{"formula": "Cu₃SbTe₄ (110)", "sg": "Pmn2₁, no. 31", "case": "11.1 Å film", "xc": "DFT (LDA)", "electron work function [eV]": 5.18}
{"formula": "keithconnite (Pd₂₀Te₇)", "case": "point defect Br(Te) (12-fold site), 1 in 14", "xc": "DFT (PBEsol)", "substitution energy [eV]": 1.54}